DFT results

[r2SCAN meta-GGA] Mn3Au4 (space group I4/mmm), (110) surface, 7.0 Å film (remark: not the ground state): net magnetic moment μ = 1.93 Bohr magnetons per atom
[SevenNet-l3i5 (machine-learned potential)] ZnSiO3 (space group Pnma): ΔHf = -1.98 eV/atom; vs measured: ZnSiO3 (orthorhombic, Pbca): formation enthalpy -1232 kJ/mol, or -2.554 eV/atom
[rev-vdW-DF2] CsKSb3 (space group Fmmm), Rb substituting for K, 1 in 6 (remark: doubtful: it includes the strain energy of another functional's geometry): substitutional energy = -0.02 eV
[PET-MAD-S 1.6 (machine-learned potential)] Zr₂Sn (space group I4/mmm, No. 139) (remark: without LO-TO splitting): highest phonon wavenumber at q = 0 (without LO–TO splitting) = 183 cm-1
[HSE06 hybrid DFT] FeBi₂HfO₆ (010) surface (space group P2₁/c, No. 14), slab thickness = 12.0 Å: mean nearest-neighbor separation = 2.053 Å, film thickness t from the outermost nuclear positions = 11.27 Å, shortest interatomic distance = 1.905 Å
[DFT (PBEsol)] MgSc₂Ir (110) surface (space group Fm3̄m, No. 225), slab thickness = 11.7 Å: surface energy per unit area = 1.33 J m⁻²
[HSE06 hybrid DFT] Ta₄FeP (space group P4/mcc, No. 124), Ni_Fe, substituted fraction x = 1/4: substitutional energy = -1.67 eV
[r2SCAN+D3(BJ)-ATM] tristrontium dibismuthide (space group R3̄, No. 148) (remark: doubtful: it includes the strain energy of another functional's geometry): ΔHf = -1.13 eV/atom